According to r2SCAN+rVV10, La2 S2 Sc1 Te2 (I4/mmm) has a D(EF) of 0.56 per eV per atom.